Simulation summary

formula  system  functional  remark  result
O-vacancy–2H complex near the interface of an orthorhombic Hf₀.₅Zr₀.₅O₂(100) layer on amorphous SiO₂  in o-Hf₀.₅Zr₀.₅O₂, 3.0 Å away from interface 1  DFT-HSE06  one site in one model; this method missed its lab check  CTL (+2/0) relative to the o-Hf₀.₅Zr₀.₅O₂ VBM 3.58 eV; CTL (0/-1) relative to the o-Hf₀.₅Zr₀.₅O₂ VBM 5.12 eV; CTL (-1/-2) relative to the o-Hf₀.₅Zr₀.₅O₂ VBM 5.26 eV
near-interface V_O–H defect in the o-Hf₀.₅Zr₀.₅O₂(100)/a-Al₂O₃ stack  z = 0.0 Å into amorphous Al₂O₃, with z = 0 at interface 1  DFT-HSE06  one site in one model; a metastable level; the passivant doesn't stay bonded at the defect; its depth differs with its charge; this method missed its lab check  CTL (+3/+2) relative to the o-Hf₀.₅Zr₀.₅O₂ VBM 4.65 eV; CTL (+2/+1) relative to the o-Hf₀.₅Zr₀.₅O₂ VBM 1.92 eV